DFT results

Task: estimate the HSE06 on r2SCAN geometries result for a Ga atom (bonded to 4 O at 1.81 to 1.94 Å) (the higher in coupling of 2 such) in low-density a-InGaZnO$_{4}$ (ρ = 4.75 g/cm³) (no defects, quench #1) (remark: such values missed their lab check; a learned potential made the glass).
Answer: ⁷¹Ga NMR quadrupolar coupling parameter C_Q 25.6 MHz